At the r²SCAN+rVV10 level, Ag3SnTe3 (102) (P2_1/c) (remark: perhaps lowered by a distortion) shows a γ_surf of 0.3 J m-2. At the r²SCAN+rVV10 level, CsBa3Ga5Se10Cl2 (10-1) (P1) shows a γ_surf of 0.5 J m-2. At the r²SCAN+rVV10 level, the (01-12) surface of Cs4SrBr6 (R-3c) shows a γ_surf of 0.2 J m-2. At the r²SCAN+rVV10 level, the (10-11) face of RbMgCl3 (rubidium magnesium chloride) (P6_3/mmc) shows a γ_surf of 0.3 J m-2. At the r2SCAN level, Zr2MnFe3 (10-10) (P6_3/mmc) shows a γ_surf of 2.3 J m-2. At the r2SCAN level, Pt8Al (411) (I4/mmm) shows a γ_surf of 1.9 J m-2. At the r2SCAN level, W5Mo3 (112) (P4/mmm) shows a γ_surf of 3.6 J m-2. At the r²SCAN+D4 level, Sb3AsTe6 (20-5) (P2_1/m) (remark: may be polar) shows a γ_surf of 0.2 J m-2. According to r2SCAN, the (321) surface of Cd7Al8SnSb8Te8 (P1) has a γ_surf of 0.4 J m-2. At the RPBE level, Pt5ZnAl2 (311) (Cmmm) shows a γ_surf of 1.5 J m-2. According to r²SCAN+rVV10, the (110) surface of Zn2SnGeAs4 (I-4) has a γ_surf of 0.8 J m-2. According to r2SCAN, Zn3Te2Se (132) (Imm2) has a γ_surf of 0.3 J m-2. According to r2SCAN, TiCoPt (101) (I4mm) has a γ_surf of 2.2 J m-2. According to r²SCAN+U, the (01-12) surface of geikielite (MgTiO3) (R-3) has a γ_surf of 1.4 J m-2. According to r2SCAN, the (100) surface of Hf2ZrN (Cmmm) has a γ_surf of 1.9 J m-2. According to r2SCAN, Ba2Ir3O8 (31-1) (C2/m) has a γ_surf of 0.9 J m-2.